DFT results

At the hybrid DFT (HSE06) level, Ir on Si's site in Si2CN4 in Aea2 (remark: the carriers may be the host's own; a charge may not be stable) shows a lowest stable net charge of -4 e.

At the DFT (r2SCAN) level, Si on Ga's site with added H near the interface of Al2O3 on cation-terminated In0.5Ga0.5As(001) (3.7 Å into the In0.5Ga0.5As from interface 1, the upper cation-terminated (001) face of In0.5Ga0.5As against Al2O3) (remark: one site in one model; one charge is only metastable; the same calculation in HSE06 missed its lab check) shows an E(+1/0) − EV, with EV of In₀.₅Ga₀.₅As of -0.28 eV.

At the PBEsol on HSE06 geometries level, La on Al's site next to Y on Al's site in α-Al2O3 in R-3c (charge -1, spin 1/2, about C1 symmetry) shows a summed spin population Σρ(Al) of 0.14 electrons, a summed spin population Σρ(La) of 0.21 electrons, a summed spin population Σρ(O) of 0.40 electrons and a summed spin population Σρ(Y) of 0.25 electrons.

According to r²SCAN+rVV10, the reaction Zn-O + NH3 → Zn-NH2 + H-O of one molecule with one Zn-O bond in amorphous ZnSnO3 (at one 2.1 Å bond picked as typical, with the attacked Zn bonded to 6 O, and the leaving O to 3 Zn and 1 Sn at angles of 89°, 107° and 148° to the bond, at the transition state) (remark: a learned potential made the glass; other bonds change too) has a net charge on the attacked Zn by Bader partitioning of 1.34 e, a Bader charge on the leaving O atom of -1.27 e, a net atomic charge of the molecule's N from Bader analysis of -1.37 e and a Bader effective charge of the H atom that undergoes transfer of 0.56 e.

At the DD-PBE0 on HSE06 geometries level, N on O's site next to Si on La's site in hexagonal La2O3 in P-3m1 (charge +3, spin 1/2, on the O site with 4 La at a mean 2.39 Å, about C1 symmetry, nucleus: La with 6 O at 2.30 to 2.71 Å and 1 N at 2.71 Å, 2.71 Å from the atom with the most spin) shows a Voronoi atomic spin population ρ of 0.002 electrons.

At the RPBE//rev-vdW-DF2 level, the splitting of surface-bound Ta(CH₃O)₃(NH₂) into surface-bound Ta(CH₃O)₂(NH₂) and CH₃O on the nitrogen-terminated (101̄1) face of the epsilon phase of TaN (remark: this method puts whole depositions too far uphill) shows an energy of reaction with all species adsorbed separately of -0.23 eV.

According to hybrid DFT (HSE06), a Tc-on-Mg substitution in B1 MgO (spin state with total moment 2 μB for defect charge +3 and 3 μB for defect charge +2) has a (3+/2+) CTL above the VBM of 0.16 eV and a (3+/2+) CTL below the CBM of 6.37 eV.

According to r²SCAN+rVV10, a Cl atom (in Cl4Ta; bonded to Ta, and to Ta of the surface; one of 2 alike) of the adsorbed product of the step TaCl5 → TaCl4* + Cl* on Ta(110) (clean surface) (0.81 nm⁻² coverage) (remark: the product may have lower forms) has an interatomic distance between bonded Cl and Ta atoms of 2.44 Å, an adsorbate–surface Cl–Ta bond length of 2.55 Å and a vertical distance above the highest heavy atom of the adsorbate-free surface of 2.7 Å.

According to r²SCAN ΔSCF on r²SCAN+rVV10 geometries, a Si atom (bonded to 4 Cl, and to F of the surface) of intact adsorbed SiCl4 on F/AlN(0001) at θ = 0.75 F per surface Al (1.00 nm⁻² coverage) (remark: its lab check passed, but had no case like this; the slab has an unscreened polarization field; the slab's own field lowers the top's lines by roughly 0.55 eV against the substrate's; at best metastable, as a reacted form is lower; a bond of the surface opens) has a Si 2p3/2 BE (vs. E_vac of the adsorbate-free surface, one-point calibration to experiment) of 111.11 eV.

According to RPBE//rev-vdW-DF2, the reaction Ru(C6H6)(chd)(g) + AlH3(N(CH3)3)(g) → RuAl(s) + C6H6(g) + 3/4 N(CH3)3(g) + 13/4 C2H4(g) + 1/4 HCN(g) (chd: 1,3-cyclohexadiene) (remark: this method missed its lab check, putting depositions too far uphill) has an electronic contribution to the reaction energy of -1.91 eV, a ΔG_rxn (200 °C, each gas at 1 bar) of -4.45 eV, a ΔG_rxn (300 °C, each gas at 1 bar) of -4.97 eV and a ΔG_rxn (400 °C, each gas at 1 bar) of -5.49 eV.

At the DFT (r2SCAN) level, a pair made of a C-on-O substitution and a Ga-on-Zr substitution in monoclinic O₂Zr in P2₁/c (ground-state structure at each charge state q) (remark: the supercell may bias an open shell's anisotropy; not checked against measurements) shows a dΔE_f/dε for (001) in-plane biaxial strain (positive in tension), q = +2, εF = 0 at the VBM of -140 meV/% and a strain derivative of the defect formation energy under uniaxial tension along [100], charge state +2, Fermi level at the VBM of -52 meV/%.

According to PBEsol on rescaled r²SCAN geometries, an extra B atom in amorphous TiSi (mean over cells, without zero-point energy) (remark: not checked against measurements; a learned potential made the glass) has a solution energy per atom at the lowest-energy site, referenced to α-rhombohedral B of -0.79 eV.